{"formula": "Na₂K₂OI₂", "sg": "I4/mmm, No. 139", "xc": "PBE+D3(BJ)", "electron effective mass [m_e]": 0.32}
{"formula": "LuLiCs₂Cl₆", "sg": "R3̄m, No. 166", "xc": "DFT-LDA", "electron effective mass [m_e]": 1.13}
{"formula": "Al₄SeS₃", "sg": "P3̄m1, No. 164", "case": "ordered P3̄m1 structure with 17% unlike-atom pairs", "xc": "PBE+D3(BJ)", "electron effective mass [m_e]": 0.55}
{"formula": "HfZrTi2O8", "sg": "P2", "case": "+0.5% uniaxial strain along [010]", "xc": "DFT (PBEsol)", "electron effective mass [m_e]": 2.11}
{"formula": "CSiO₄", "sg": "Imm2, No. 44", "xc": "TPSS", "electron effective mass [m_e]": 0.69}
{"formula": "In2AlSb3", "sg": "I-4m2", "xc": "r2SCAN meta-GGA", "electron effective mass [m_e]": 0.04}
{"formula": "HfPbSc₂O₆", "sg": "R3̄, No. 148", "case": "pressurized to 3 GPa", "xc": "PBEsol+SOC", "remark": "doubtful", "electron effective mass [m_e]": 1.23}
{"formula": "Ag₂GeO₂", "sg": "C2/c, No. 15", "case": "+3% strain along [001], no Poisson relaxation", "xc": "DFT (PBEsol)", "electron effective mass [m_e]": 0.84}
{"formula": "aluminum phosphate", "sg": "I4̄, No. 82", "case": "under biaxial strain of -1.5% in the (001) plane", "xc": "DFT-LDA", "electron effective mass [m_e]": 0.56}
{"formula": "Al₃PAsSb", "sg": "Cm, No. 8", "xc": "DFT (PBEsol)", "electron effective mass [m_e]": 0.32}
{"formula": "PbSnBr4", "sg": "R-3m", "xc": "r2SCAN+rVV10", "electron effective mass [m_e]": 0.45}
{"formula": "anduoite (ruthenium diarsenide)", "xc": "DFT (PBEsol)", "electron effective mass [m_e]": 0.73}
{"formula": "scandium niobate", "sg": "P2₁, No. 4", "case": "cell parameters taken from YNbO₄", "xc": "DFT (PBE)", "electron effective mass [m_e]": 2.23}
{"formula": "hexagonal boron nitride", "case": "+1% uniaxial deformation along [0001]", "xc": "DFT-LDA", "electron effective mass [m_e]": 0.52}
{"formula": "SiGeO₄", "sg": "P2₁, No. 4", "case": "+3% (001) biaxial strain, out-of-plane dimension fixed", "xc": "DFT (PBE)", "electron effective mass [m_e]": 0.56}
{"formula": "sodium bismuth titanate", "sg": "P4mm, No. 99", "xc": "r2SCAN meta-GGA", "remark": "doubtful: it relaxed to a cell whose proportions differ from the given one's by over 8%", "electron effective mass [m_e]": 0.95}
{"formula": "Ga₃InN₄", "sg": "Pc, No. 7", "xc": "DFT (PBE)", "electron effective mass [m_e]": 0.11}
{"formula": "YScSi2O7", "sg": "C2", "case": "+1.6% biaxial strain in the (100) plane", "xc": "DFT (PBEsol)", "electron effective mass [m_e]": 1.99}
{"formula": "Pb3Sn2Se2Te3", "sg": "I4mm", "case": "-1.5% uniaxial strain along [110]", "xc": "r2SCAN meta-GGA", "electron effective mass [m_e]": 0.20}
{"formula": "Ca2NF", "sg": "P-3m1", "xc": "DFT (PBE)", "electron effective mass [m_e]": 0.38}
{"formula": "scandium tantalate", "sg": "P4̄m2, No. 115", "xc": "r2SCAN meta-GGA", "remark": "doubtful", "electron effective mass [m_e]": 0.72}
{"formula": "TiHfS₄", "sg": "P3m1, No. 156", "xc": "LDA (VWN)", "electron effective mass [m_e]": 0.98}
{"formula": "Ti₃SrBa₂O₉", "sg": "P4/mmm, No. 123", "case": "-4.5% strain along [100], no Poisson relaxation", "xc": "r2SCAN meta-GGA", "electron effective mass [m_e]": 0.62}
{"formula": "aluminum nitride", "case": "2D form", "xc": "DFT (PBEsol)", "electron effective mass [m_e]": 0.48}
{"formula": "SnGeSe2", "sg": "Pmc21", "case": "on the lattice of SnGeS2", "xc": "rev-vdW-DF2", "remark": "doubtful: the gap is so narrow that the bands may be inverted", "electron effective mass [m_e]": 0.16}
{"formula": "Pb₂MgS₂Se", "sg": "Immm, No. 71", "xc": "DFT (PBE)", "electron effective mass [m_e]": 0.23}
{"formula": "AlGa₃InSbAs₄", "sg": "Cm, No. 8", "xc": "r2SCAN meta-GGA", "electron effective mass [m_e]": 0.05}
{"formula": "AgCu3O2", "sg": "Cmce", "case": "-1% biaxial strain in the (001) plane", "xc": "DFT (PBE)", "electron effective mass [m_e]": 1.37}
{"formula": "NaH2As3O9", "sg": "P-1", "case": "+1% biaxial strain in the (001) plane", "xc": "DFT (PBEsol)", "electron effective mass [m_e]": 0.51}
{"formula": "ZnMgO₂", "sg": "R3̄m, No. 166", "case": "under biaxial strain of +1% in the (0001) plane", "xc": "mBJ", "electron effective mass [m_e]": 0.38}
{"formula": "AlBiO₃", "sg": "R3m, No. 160", "case": "+1.5% (0001) biaxial strain, out-of-plane dimension fixed", "xc": "GLLB-SC", "electron effective mass [m_e]": 0.37}
{"formula": "corundum-type In2O3", "sg": "R-3c", "case": "+3% uniaxial strain along [0001], other dimensions held", "expt.": "unstrained In2O3 (cubic, Ia-3): electron mass 0.3 m_e", "xc": "DFT (PBE)", "electron effective mass [m_e]": 0.14}